First-principles data

DFT-LDA predicts that a sheet of PbO (+1.5% uniaxial strain in its plane, at right angles to a shortest lattice vector) has a conduction band minimum below the vacuum level of 2.39 eV.
DFT (PBE) predicts that a freestanding sheet of Se1 Sn1 has a conduction band minimum below the vacuum level of 3.41 eV.
DFT (PBE) predicts that a freestanding sheet of O2 Sn1 Zn1 (remark: doubtful) has a conduction band minimum below the vacuum level of 3.06 eV.
DFT (PBE) predicts that a freestanding sheet of Bi1 Sb1 Se1 Te2 (remark: doubtful) has a conduction band minimum below the vacuum level of 4.32 eV.
hybrid DFT (HSE06) gives a freestanding sheet of Pb4 S2 Se1 Te1 (remark: doubtful) a conduction band minimum below the vacuum level of 2.82 eV.
DFT (PBEsol) predicts that a sheet of Ga3Se2S (remark: doubtful) has a conduction band minimum below the vacuum level of 3.57 eV.
DFT (PBEsol) gives a freestanding sheet of Al1 Ga1 Te2 (ε_biax = +1.6% in plane) (remark: doubtful) a conduction band minimum below the vacuum level of 3.77 eV.
DFT (PBEsol) gives a sheet of Ge2SSe (-2% biaxial strain in its plane) a conduction band minimum below the vacuum level of 3.35 eV.